Simulation summary

Calculations on a surface Mo atom (bonded to 10 Mo, and to Si of the adsorbate; 0.1 Å above the adsorbate-free surface's top heavy atom) beside the adsorbed product of the step SiH2Cl2 → SiH2Cl* + Cl* on pristine Mo(110) (coverage 0.89 per nm²) with r2SCAN ΔSCF on r2SCAN+rVV10 geometries (remark: its lab check passed, but had no case like this; the product may have lower forms) yield a core-level Mo 3d5/2 binding energy (from the Fermi level, calibrated to one measured line) of 227.66 eV, a core-level Mo 3d5/2 binding-energy shift (relative to the substrate's own line) of -0.23 eV, an initial-state part of the Mo 3d5/2 shift (relative to the substrate's own line) of -0.14 eV and a final-state (screening) part of the Mo 3d5/2 shift (relative to the substrate's own line) of -0.09 eV.